Simulation summary

According to r2SCAN+rVV10, t-phase ZrO2 (P42/nmc) with 6.25% Ba (cation-site basis) and 3.12% compensating O vacancies (O-site basis) (stress-free, one quasi-random Zr30Ba2O62 cell) (remark: the tetragonal cell is distorted, and is tetragonal only on average) has a Ba effective coordination number of 8.2, an average first-shell bond length of Ba of 2.647 Å, a Zr effective coordination number of 6.6, an average first-shell bond length of Zr of 2.148 Å, an O effective coordination number of 3.3 and an average first-shell bond length of O of 2.153 Å.
At the r2SCAN+rVV10 level, Ba-substituted polar orthorhombic ZrO2 with Ba on 3.12% of cation sites and 1.56% of the O sites vacant to compensate it ((001) film at +2% biaxial strain, one quasi-random Zr31BaO63 cell) shows a Ba effective coordination number of 7.0, an average first-shell bond length of Ba of 2.618 Å, a Zr effective coordination number of 6.4, an average first-shell bond length of Zr of 2.152 Å, an O effective coordination number of 3.2 and an average first-shell bond length of O of 2.153 Å.
At the r2SCAN+rVV10 level, Ba-doped antipolar orthorhombic Pbca HfO2 with 3.12% Ba on the cation sites and 1.56% charge-compensating O vacancies on the O sites (clamped to the polar phase's (111) plane at -3% biaxial strain, in its own lowest orientation, one quasi-random Hf31BaO63 cell) shows a Ba effective coordination number of 7.1, an average first-shell bond length of Ba of 2.600 Å, a Hf effective coordination number of 6.7, an average first-shell bond length of Hf of 2.110 Å, an O effective coordination number of 3.3 and an average first-shell bond length of O of 2.110 Å.
According to r2SCAN+rVV10, tetragonal (P42/nmc) ZrO2 with Ba on 6.25% of the cation sites and compensating vacancies on 3.12% of the O sites (clamped to the polar phase's (111) plane at 0% biaxial strain, in its own lowest orientation, one quasi-random Zr30Ba2O62 cell) (remark: the tetragonal cell is distorted, and is tetragonal only on average) has a Ba effective coordination number of 8.1, an average first-shell bond length of Ba of 2.634 Å, a Zr effective coordination number of 6.7, an average first-shell bond length of Zr of 2.153 Å, an O effective coordination number of 3.3 and an average first-shell bond length of O of 2.157 Å.
According to r2SCAN+rVV10, t-phase Hf0.5Zr0.5O2 (P42/nmc) with 6.25% Ba (cation-site basis) and 3.12% compensating O vacancies (O-site basis) (clamped to the polar phase's (001) plane at -2% biaxial strain, in its own lowest orientation, one quasi-random Hf15Zr15Ba2O62 cell) (remark: the tetragonal cell is distorted, and is tetragonal only on average) has a Ba effective coordination number of 7.5, an average first-shell bond length of Ba of 2.604 Å, a Hf effective coordination number of 6.6, an average first-shell bond length of Hf of 2.121 Å, a Zr effective coordination number of 6.7 and an average first-shell bond length of Zr of 2.141 Å.